Boltzmann equation in r2SCAN predicts that rock-salt CaO in Fm-3m (temperature: 600) has a mean lattice thermal conductivity in r2SCAN at 600 K of 12.4 W/(m K), a lattice thermal conductivity in its worst direction at 600 K by the Boltzmann equation in r2SCAN of 12.35 W/(m K), a ratio of the best direction's lattice thermal conductivity to the worst's at 600 K by the Boltzmann equation in r2SCAN of 1.00, a mean width of the phonons, as a share of their frequency, at 600 K by the Boltzmann equation in r2SCAN of 4.00 % and a share of the lattice thermal conductivity that is tunnelling between modes at 600 K by the Boltzmann equation in r2SCAN of 2.00 %.